crystal  case  method  remark  Al 2p3/2 core-electron binding energy (CEBE) from the adsorbate-free substrate's vacuum level on a scale anchored to one measured line [eV]
amorphous Al2O3 surface with F at an areal density of 7.2 atoms/nm²  surface Al atom (bonded to F and 4 O, and to F of the adsorbate; 1.8 Å below the adsorbate-free surface's top heavy atom) beside intact adsorbed CHF3, coverage 0.90 per nm²  HSE06 ΔSCF on r2SCAN+rVV10 geometries  its lab check passed, but had no case like this; one small patch, and a learned potential made the glass; the surface is metastable, as it has a lower form; its calibration, in a metal, may not carry over  82.18